compound & system & functional & remark & effective coordination number of Lu & largest Lu displacement magnitude u$_{max}$ from ideal positions [Å] & largest O displacement magnitude u$_{max}$ from ideal positions [Å] \\
\hline
perovskite-type LaLuO$_{3}$ & Pnma phase, (111) film biaxially strained by 0% & r2SCAN+rVV10 & not checked against measurements & 6 & 0.00 & 0.72 \\